Computed values

Crystal; Symmetry; Method; Remark; Heat of formation [eV atom⁻¹]
Cd3 Ga1 Pt10 Y2; Amm2, No. 38; r2SCAN; -; -0.72
Hf1 Lu2 N2 S2; I4/mmm, No. 139; r2SCAN; doubtful: it includes the strain energy of another functional's geometry; -1.93
Ga4TeSeS2; P1; r2SCAN+D3(BJ); -; -0.66
Ni1 Ru5 W2; Amm2, No. 38; MACE-MPA-0 (machine-learned potential); -; -0.06
Hg3 S1 Te3 Zn1; Pmm2, No. 25; PBEsol; -; -0.21
Ga1 Mn1 Nb1; P6_3/mmc, No. 194; PBEsol; -; -0.22
Ag1 Hf1 Zr1; Immm, No. 71; r2SCAN; -; -0.11
Sn3Si4C3; R3m; r2SCAN; -; 0.60